DFT results

a-In–Ga–Zn–O with cation ratio In:Ga:Zn = 2:1:1, O atom (bonded to 1 In, 1 Ga and 1 Zn; 2.49 Å from the defect) at interstitial H (charge -1; as a hydroxyl; nearest metals Ga at 2.4 Å, In at 2.5 Å, Ga at 2.7 Å, Zn at 2.7 Å and In at 2.7 Å) / LAK on r²SCAN geometries (remark: such values missed their lab check; a learned potential made the glass; metals trap two of the electrons, and in HSE06 such forms are almost never as stable as charge +1; includes a lasting rearrangement of the glass) / ¹⁷O C_Q: 5.08 MHz
MoO$_{2}$Cl$_{2}$(ads) → MoOCl$_{2}$(ads) + O(ads) on Mo(321) at a Si precoverage of 5.4 nm⁻², 1.11 nm² surface supercell / optB88-vdW//rev-vdW-DF2 (remark: the same calculation in rev-vdW-DF2 missed its lab check on clean surfaces' barriers) / transition-state energy relative to the gas-phase reactant: -3.53 eV / coverage-induced shift of the transition-state energy from its clean-surface value, both relative to the gas phase: 2.28 eV